Calculated properties

SevenNet-0 (machine-learned potential) predicts that Nb2W5 [R-3m, rhombohedral] has a mean atomic volume of 16.7 Å³ per atom. PET-OMAD-S (machine-learned potential) gives Ag4Cd2Si2SeSTe6 [P1, triclinic] a mean atomic volume of 28.6 Å³ per atom. EAM (force field) gives Pd2Pt [P-1, triclinic] a mean atomic volume of 14.7 Å³ per atom. DFT-r2SCAN predicts that BaTeSe2 [C2/c, monoclinic] has a mean atomic volume of 34.0 Å³ per atom.